Task: estimate the r²SCAN+rVV10 result for BeSnCl4 (beryllium tin chloride) (Pmn2_1).
Answer: computed smallest valence-to-conduction band separation at the same k-point 3.49 eV and computed band gap with SOC 3.18 eV

Task: estimate the r²SCAN+rVV10 result for BaPuBr6 (barium plutonium bromide) (R-3).
Answer: computed smallest valence-to-conduction band separation at the same k-point 1.06 eV and computed band gap with SOC 1.01 eV

Task: estimate the r²SCAN+rVV10 result for Cs2PdI6 (cesium palladium iodide) (I4/mmm).
Answer: computed smallest valence-to-conduction band separation at the same k-point 0.78 eV and computed band gap with SOC 0.28 eV

Task: estimate the hybrid DFT (HSE06) result for Rb2Np3RuO12 (R-3m).
Answer: computed smallest valence-to-conduction band separation at the same k-point 1.49 eV

Q: What does r²SCAN+rVV10 give for CsCoNpSe3 (cesium cobalt neptunium selenide) (Cmcm)?
A: The computed smallest valence-to-conduction band separation at the same k-point is 0.44 eV and the computed band gap with SOC is 0.54 eV.

Task: estimate the hybrid DFT (HSE06) result for GdY7O12 (gadolinium yttrium oxide) (I2_12_12_1).
Answer: computed smallest valence-to-conduction band separation at the same k-point 5.57 eV

Q: What does hybrid DFT (HSE06) give for Ba3YFe2O9 (barium yttrium iron oxide) (P3m1)?
A: The computed smallest valence-to-conduction band separation at the same k-point is 1.38 eV.

Q: What does hybrid DFT (HSE06) give for In2Ag2Te3Se (C2)?
A: The computed smallest valence-to-conduction band separation at the same k-point is 0.95 eV, the computed band gap with SOC is 0.76 eV and the computed direct band gap with SOC is 0.76 eV.

Task: estimate the hybrid DFT (HSE06) result for C11H10N2O2S2 (P-1).
Answer: computed smallest valence-to-conduction band separation at the same k-point 3.37 eV and computed band gap with SOC 3.26 eV

Q: What does hybrid DFT (HSE06) give for Gd2CN3Br (Cmmm)?
A: The computed smallest valence-to-conduction band separation at the same k-point is 2.76 eV.

Task: estimate the hybrid DFT (HSE06) result for vanadium oxydifluoride (VOF2) (P1).
Answer: computed smallest valence-to-conduction band separation at the same k-point 3.06 eV

Q: What does hybrid DFT (HSE06) give for PdSe2O6 (P2_1/c)?
A: The computed smallest valence-to-conduction band separation at the same k-point is 2.86 eV and the computed band gap with SOC is 2.84 eV.